DFT results

With r²SCAN+rVV10, we obtain for Fe2TiTe3 (iron titanium telluride) (space group P21/m) an occupation n_5p per Te atom of 4.5 and an occupied Te 5p band center relative to the Fermi level of -3.24 eV.
With r²SCAN+U+rVV10, we obtain for RbNaNi2Cl8 (rubidium sodium nickel chloride) (space group R-3) a computed VBM–CBM gap of 1.5 eV.
With r²SCAN, we obtain for Y4N2Se2S (space group C2/m) an occupation n_3p per S atom of 4.8 and a centroid of the occupied S 3p PDOS (E_VBM = 0) of -3.00 eV.
Calculations on NiGa2GeO6 (space group C2/c) with r²SCAN+U yield a compression modulus of 191 GPa.
Calculations on Fe6ZnInN2 (iron zinc indium nitride) (space group R-3m) with r²SCAN yield an occupation n_3d per Fe atom of 6.7, an occupied Fe 3d band center relative to the Fermi level of -2.89 eV, an occupation n_3d per Zn atom of 10, an occupied Zn 3d band center relative to the Fermi level of -7.50 eV, an occupation n_5s per In atom of 1.3 and an occupied In 5s band center relative to the Fermi level of -7.50 eV.
Calculations on the Ca-Pt-In compound Ca8PtIn2 (space group C2/m) with r²SCAN yield an occupation n_5d per Pt atom of 9.5, an occupied Pt 5d band center relative to the Fermi level of -2.93 eV, an occupation n_5s per In atom of 1.7, an occupied In 5s band center relative to the Fermi level of -5.17 eV, an occupation n_5p per In atom of 3.9 and an occupied In 5p band center relative to the Fermi level of -1.10 eV.
With r²SCAN+rVV10, we obtain for LaAg3Cl6 (lanthanum silver chloride) (space group R-3) a main component Vzz of the EFG tensor at La of -5.66 ×10²¹ V/m², an asymmetry parameter of the electric field gradient at La of 0.00, a La quadrupolar coupling constant CQ (absolute value) of 28.2 MHz, a frequency of the uppermost La NQR line of 6.04 MHz, a main component Vzz of the EFG tensor at Cl of 2.60 ×10²¹ V/m² and an asymmetry parameter of the electric field gradient at Cl of 0.65.
Calculations on C2H5LiO2 (space group Pbca) with r²SCAN+rVV10 yield a shear modulus of 8.5 GPa, a Young's modulus of elasticity of 22.4 GPa, a Poisson ratio (ν) of 0.31, a D_calc of 1.45 g/cc, a bulk modulus B of 19.1 GPa and an A^U of 0.92.
Calculations on NaNiTc2O8 (sodium nickel technetium oxide) (space group C2/m) with r²SCAN+U yield a ΔHf of -1.6 eV per atom.
With r²SCAN, we obtain for LaZn2AlSi (space group Imm2) a main component Vzz of the EFG tensor at La of 5.71 ×10²¹ V/m², an asymmetry parameter of the electric field gradient at La of 0.05, a La quadrupolar coupling constant CQ (absolute value) of 28.5 MHz, a frequency of the uppermost La NQR line of 6.10 MHz, a main component Vzz of the EFG tensor at Al of -1.92 ×10²¹ V/m² and an asymmetry parameter of the electric field gradient at Al of 0.84.
With r²SCAN, we obtain for the Zr-Zn-Al compound Zr5ZnAl4 (space group P4/mmm) a ρλ product along the least favorable axis of 25.5 ×10⁻¹⁶ Ω m² and a spin polarization of the current of 8 %.
Calculations on CaReO4Cl (space group C2/m) with r²SCAN yield an electron effective mass me* along the b direction of 3.9 m_e, a me* (⊥ bc) of 6.1 m_e and an electron effective mass along the c axis of 10 m_e.